Computed values

UPd₂Si₂ in I4/mmm
functional: r2SCAN
density: 9.79 g/cm³
energy above competing phases: -69 meV/atom
cohesive energy: 5.34 eV/atom
states at Fermi level: 0.66 per eV per atom

CoCr2O7 in C2
functional: PBE
density: 3.38 g/cm³
energy above competing phases: -9 meV/atom
cohesive energy: 5.06 eV/atom

NaLaS₂ in R3m
functional: r2SCAN+rVV10
density: 3.69 g/cm³
cohesive energy: 4.98 eV/atom

KLaTcO₄ in C2/m
functional: r2SCAN
density: 5.71 g/cm³
energy above competing phases: -56 meV/atom
cohesive energy: 5.71 eV/atom

Cs₂NaPd₃Tl₄ in R3m
functional: r2SCAN
density: 7.50 g/cm³
cohesive energy: 2.51 eV/atom
states at Fermi level: 0.88 per eV per atom

Cu₂MgI₄ in I4̄2m
functional: r2SCAN+rVV10
density: 4.94 g/cm³
energy above competing phases: 55 meV/atom
cohesive energy: 2.85 eV/atom

ScPdAgSi₂ in I4̄m2, NM calculation
functional: r2SCAN
density: 6.30 g/cm³
cohesive energy: 4.61 eV/atom
states at Fermi level: 0.32 per eV per atom

HgAs₂ in P3̄m1
functional: r2SCAN+D4
density: 7.09 g/cm³
energy above competing phases: 24 meV/atom